First-principles data

We ran optB88-vdW//rev-vdW-DF2 on MoCp(CO)2(NO) adsorbed on Mo(110) precovered with 6.8 O per nm² (1.75 nm² cell) (remark: the same calculation in rev-vdW-DF2 missed its lab check on clean surfaces; an adsorbed state may be short-lived; it may split as it lands) and found that its E_ads − E_ads(clean surface), positive if weaker is 0.76 eV.
When the Al(C)–N(C) pair in cubic diamond (C) (q = +1, S = 1/2, approximate Cs symmetry) is calculated with r²SCAN on HSE06 geometries (remark: probably depends on the cell's size), the total spin population on the Al atoms is 0.04 electrons, the total spin population on the C atoms is 0.96 electrons and the total spin population on the N atoms is 0.00 electrons.
When a free-standing (001) film of 6 cation layers cut from tetragonal (P42/nmc) ZrO2 (indexed on a 3.6 × 3.6 × 5.2 Å cell, with 2 × (O replaced by NH) on each face per 26 Å² cell) is calculated with r²SCAN+rVV10 (remark: not checked against measurements; the bare film is only metastable), the reaction energy relative to the bare film per O replaced by NH, with NH3 consumed and H2O released (negative if favorable) is 1.147 eV.
When the point defect Cu(Al) in indium aluminum phosphide InAlP2 in P-4m2 (best-case growth conditions for incorporation, μ_Cu = -0.08 eV and μ_Al = -1.28 eV with the elemental standard states as zero) is calculated with r²SCAN with HSE06 band edges (remark: the defect may not keep this charge in a larger cell; not checked against measurements), the formation energy at the VBM for charge state +2 is 2.58 eV.
When the reaction C (second layer) + Si (top layer) → C (top layer) + Si (second layer) (direct exchange between the top two layers; the two bonded atoms swap places directly, with no adatom or vacancy to help) on clean Si(001)-2x1 with its in-plane lattice constant changed by +1.5% (2.44 nm² supercell) is calculated with r²SCAN+rVV10 (remark: not checked against measurements; the reference surface relaxed to a lower form), the activation energy barrier (Ea) is 1.52 eV.
When gaseous HfI(NMe2) (name: (dimethylamido)iodohafnium) is calculated with binary-encounter-Bethe (BEB) theory on Hartree-Fock orbitals with an ωB97M-V threshold (remark: not checked against measurements), the kiz (Maxwellian, Te = 2 eV) is 1.9e-15 m³/s and the kiz (Maxwellian, Te = 3 eV) is 9.6e-15 m³/s.
When MeCp adsorbed on Rh(100) is calculated with rev-vdW-DF2, the q_ads (Bader) is -0.16 e, the change in work function due to adsorption of one adsorbate per 1.16 nm² is -0.82 eV and the highest harmonic vibrational frequency of the adsorbate is 3097 cm^-1.
When the point defect As(i) in C-type Sc2O3 (most stable configuration on the diffusion path) is calculated with HSE06 (remark: not checked against measurements), the defect relaxation volume in charge state -1 at EF = E_VBM is 20.7 Å3 and the relaxation volume ΔV_rel of the -1 charge state, Fermi energy at the conduction band edge is 19.4 Å3.
We ran r²SCAN+rVV10//rev-vdW-DF2 on the reaction Co(acac)2* → Co(CH3C(O)CHC(CH2)O)(acac)* + H* on Co/Si-terminated CoSi(100) precovered with 20.5 Co per nm² (1.56 nm² cell, acac: acetylacetonate) (remark: the same calculation in rev-vdW-DF2 missed its lab check on clean surfaces' barriers; the energy of spin polarization is rev-vdW-DF2's; the slab's lower magnetic state isn't used; may be off by tenths of an eV, from the treatment of spin; may be bound too weakly, as this method favours another spin) and found that its ETS − EIS, with the adsorbed reactant as initial state is 0.07 eV.
We ran r²SCAN ΔSCF on r²SCAN+rVV10 geometries on a C atom (bonded to 2 F and 2 C; C-F 1.31 to 1.42 Å, C-C 1.57 Å) of intact adsorbed octafluorocyclobutane on pristine (0001) facet of β-phase Si3N4 (θ = 0.67 nm⁻²) (remark: not checked against measurements; the surface is metastable, as it has a lower form; at best metastable, as a reacted form is lower) and found that its initial-state part of the C 1s shift (relative to C bonded to 2 F and 2 C in gaseous C4F8) is 1.27 eV.
We ran LAK on r²SCAN geometries on a Ga atom (bonded to 4 O; 3.27 Å from the defect) at interstitial H (charge -1; as H on metal; nearest metals Ga at 1.6 Å, Zn at 2.5 Å, Zn at 3.0 Å, Zn at 3.1 Å and Zn at 3.2 Å) in amorphous Ga-Zn oxide (Ga:Zn = 2:1) (remark: such values missed their lab check; a learned potential made the glass; usually not the lowest form at this charge) and found that its ⁷¹Ga quadrupole coupling C_Q (eQV_zz/h) is 10.7 MHz.
We ran r²SCAN-D4/SMD//B3LYP-D4 on the aqueous oxidation of the Ge-Si bond of Ge(SiH3)(OH)2-SiH3 (a cluster model of SiGe) by H2O2 with NH3 (3 further explicit waters, etchant at 1 mol/L, its parts already together, multistep oxidation) (remark: this method missed its lab check; ωB97M-V's barriers for Ge and SiGe are far above those from measured etch rates) and found that its common logarithm of the transition-state theory (TST) rate per bond per second with 1 molar pre-associated etchant at 25 °C is 6.6.
When (100) cleavage with Sc replacing Cu atoms at the fracture plane in Cu in Fm-3m (Sc coverage 3.92 atoms nm⁻² or 1 per 4 primitive 1×1 cells, no net cell charge, cleavage through a 1.79 Å interlayer gap, Sc on the relaxed free surface after separation) is calculated with r2SCAN, the Sc Bader charge is 1.50 e, the minimum Sc-Cu distance is 2.583 Å and the height h_Sc above the highest host surface atom is 0.49 Å.
We ran HSE06 ΔSCF on r²SCAN geometries on an O atom (neighbours Ga at 1.90 Å (which has 4 O), Ga at 1.91 Å (4 O), In at 2.31 Å (7 O), In at 2.63 Å (5 O); 2.82 Å from the defect) at an O vacancy holding two H (charge 0; as two H on metals; the missing O was bonded to 2 In and 2 Zn; nearest metals In at 2.0 Å, Zn at 2.0 Å, Zn at 2.2 Å, In at 2.7 Å and Ga at 3.3 Å) in amorphous phase of InGaZnO4 (3 K/ps quench) (remark: not checked against measurements; a learned potential made the glass) and found that its ΔBE(O 1s) relative to the O mean in the defect-free film is 0.26 eV.
We ran r2SCAN on W in Pm-3n (A15 crystal, shear plane (001), shear direction [110], cell otherwise free to relax) and found that its E_strain at shear strain γ = 21% is 225.3 meV atom⁻¹ and its E_strain at shear strain γ = 24.5% is 298.5 meV atom⁻¹.
We ran HSE06-D3(BJ)//r²SCAN+rVV10 on the etch step (*Ge)SiCl3 + H2O(g) → *GeH + SiCl3(OH)(g) (H2O breaking the last Si-Ge back bond) on Ge(111), with one H on each top Ge atom (1.25 nm² cell) (remark: not checked against measurements) and found that its initial-state adsorption energy Ead (negative for binding) is -0.19 eV, its reaction energy from separated reactants to separated products is -0.13 eV, its energy of the adsorbed products relative to the separated reactants is -0.54 eV and its desorption energy of the gas-phase product is 0.41 eV.
We ran LAK on r²SCAN geometries on an O atom (of a hydroxyl; neighbours In at 2.15 Å (which has 6 O), In at 2.17 Å (5 O), In at 2.40 Å (6 O); H at 0.994 Å; 0.99 Å from the defect) at interstitial H (charge +1; as a hydroxyl; nearest metals In at 2.6 Å, Ga at 2.6 Å, In at 2.7 Å, In at 3.1 Å and In at 3.2 Å) in a-In–Ga–Zn–O with cation ratio In:Ga:Zn = 2:1:3 (remark: such values missed their lab check; a learned potential made the glass; includes a lasting rearrangement of the glass) and found that its ¹⁷O quadrupolar coupling constant C_Q is -4.94 MHz and its quadrupole asymmetry parameter η is 0.45.
When randomly distributed S_Si substitutional defects in titanium silicide TiSi2 in Fddd (2.9 defects per 100 lattice sites, i.e. 4% of the Si sublattice, static lattice, directionally averaged) is calculated with PBEsol + Kubo-Greenwood (remark: the extrapolation to zero broadening is over 20% unsure), the residual resistivity ρ0 is 15.5 μΩ-cm and the ratio of residual resistivity ρ0 to defect content is 5.4 μΩ cm per % of sites.
When V_As near the Al2O3/GaAs(001) interface (Ga-terminated GaAs) (site 7.6 Å inside GaAs from interface 1, where the upper (001) face of GaAs, terminated by cations, meets Al2O3, with 4 Ga nearest neighbours) is calculated with HISS (remark: one site in one model; the defect moves or rebonds away from this site; not converged with the cell's size; the same calculation in HSE06 missed its lab check), the trap energy ET − EV for the -1/-3 transition, with respect to the GaAs valence band is 1.03 eV.
We ran optB86b-vdW on r²SCAN geometries on the point defect Be(Si) in nickel silicide Ni3Si in Pm-3m (remark: not checked against measurements) and found that its heat of solution of beryllium (references: bulk Be and bulk Si) is 1.18 eV.
When Y on Al's site next to a vacancy of N in wurtzite AlN in P63mc (charge +2, spin 1/2, about Cs symmetry, nucleus: Al with 3 N at 1.82 to 1.85 Å, with the most spin, mean of 2 alike) is calculated with DD-PBE0 on HSE06 geometries (remark: the isotropic part lacks core polarization), the isotropic ²⁷Al HFCC is 63.3 MHz and the ²⁷Al dipolar hyperfine coupling b (A∥ = a_iso + 2b) is 14.4 MHz.
When an O atom (in C2F3O2; bonded to C, and to Y of the surface) of the adsorbed product of the step OH* + CF3COOH → O2CCF3* + H2O on Y2O3(111) (bixbyite, hydroxylated, bridging OH: 3.1 nm⁻²) (θ = 0.52 nm⁻²) is calculated with r²SCAN ΔSCF on r²SCAN+rVV10 geometries (remark: not checked against measurements; the product may have lower forms), the O 1s BE shift, initial-state part (reference: O bonded to C in gas-phase CF3COOH) is -1.21 eV.
We ran binary-encounter-Bethe (BEB) theory on Hartree-Fock orbitals with an ωB97M-V threshold on gaseous PN (name: phosphorus mononitride) (remark: this method missed its lab check) and found that its σ_max (total electron-impact ionization) is 4.95 Å².
When MoSe2 (5L, AbA-BcB-AbA-BcB-CaC) (registry given bottom first, anions in caps) is calculated with rev-vdW-DF2 (remark: not checked against measurements; sensitive to the choice of valence shells), the binding energy per pair of adjacent layers is 22.60 meV Å⁻².